Sr2Ir3AgGa4 in P-4m2, no. 115 / HISS / N(E) within ~0.4 eV of EF: 0.361 states/eV per atom
YNiGe in Pnma, La substituting for Y, 1 in 8 / DFT (r2SCAN) / N(E) within ~0.4 eV of EF: 0.563 states/eV per atom
MgY3N in Pm-3m, neutral Mg-on-Y antisite, 40-atom cell / hybrid DFT (HSE06) / N(E) within ~0.4 eV of EF: 0.552 states/eV per atom
Ba2CuO4 in I4/mmm / DFT-PBEsol (remark: doubtful: the average over energy may be far from the value at the Fermi level itself, and can even change the other way) / N(E) within ~0.4 eV of EF: 0.642 states/eV per atom
Zr6AgIn in Pm-3, no. 200, neutral v_Ag center, cell size N_atoms = 32 / DFT-PBEsol / N(E) within ~0.4 eV of EF: 1.032 states/eV per atom
W10GeSi5 in C2 / hybrid DFT (HSE06) / N(E) within ~0.4 eV of EF: 0.446 states/eV per atom
LiMn3Pt4Sn4 in P-43m / DFT-PBEsol / N(E) within ~0.4 eV of EF: 0.597 states/eV per atom / electron spin polarization in an energy window around EF: -21.83 % / isotropic shear modulus μ (Hill approximation): 25.18 GPa / Young's modulus (Voigt–Reuss–Hill average): 70.25 GPa / highest Gamma-point phonon wavenumber of the calculated cell: 320.8 cm⁻¹ / largest local spin magnetic moment μ_spin: 3.760 μ_B
TiMo3Se2Te6 in P3m1, no. 156, S_Te center (site 1 of 6), site fraction 1/18 / r2SCAN+rVV10 / N(E) within ~0.4 eV of EF: 0.237 states/eV per atom